Simulation summary

Ba2As (space group Cmc21) by r2SCAN+rVV10 shifted to the HSE06 gap -> refractive index at long wavelengths 3.44, electronic permittivity 11.9, refractive index at 589 nm 3.25, birefringence at long wavelengths 0.714, birefringence at 589 nm 0.336, onset of direct absorption at 1 per μm 0.61 eV
FeSO3·3H2O (space group #14) by r2SCAN+U+rVV10 -> field gradient Vzz (Fe) 18.1 ×10²¹ V/m², field gradient's asymmetry (Fe) 0.44, field gradient Vzz (S) -20.7 ×10²¹ V/m², field gradient's asymmetry (S) 0.05, quadrupole coupling size (S) 34.7 MHz, highest NQR line (S) 17.4 MHz
Na2Rh2ZrO6 (space group C2/m) by DFT-r2SCAN -> mean electron mass 2.10 electron masses
Zr2CuGa3 (space group #69) by DFT-r2SCAN -> unscreened plasma energy of free electrons 3.36 eV, least unscreened plasma energy over polarisations 2.64 eV, lowest plasmon 15.77 eV, sunlight absorbed by an opaque piece 48 %, daylight through a 10 nm film 26 %, width of hyperbolic range 0.00 eV
CaHPO3·H2O (space group #14) by r2SCAN+rVV10 -> field gradient Vzz (Ca) -2.17 ×10²¹ V/m², field gradient's asymmetry (Ca) 0.50, quadrupole coupling size (Ca) 2.14 MHz, highest NQR line (Ca) 0.447 MHz, field gradient Vzz (P) 1.73 ×10²¹ V/m², field gradient's asymmetry (P) 0.89
MgCo4Zn8 (space group #139) by DFT-r2SCAN -> states at the Fermi level per eV per atom of its element (Co 3d) 0.39, states at the Fermi level per eV per atom of its element (Zn 3d) 0.007
NaCuHfSe3 (space group Pnma) by r2SCAN + SOC -> valence spin splitting 0.00 meV, valence spin splitting coefficient α 0.00 eV Å, conduction spin splitting 0.00 meV, conduction spin splitting coefficient α 0.00 eV Å
CrNb4C2S4 (space group #10) by DFT-r2SCAN -> nearest neighbours (Nb–C) 2.20 Å, nearest neighbours (Cr–S) 2.41 Å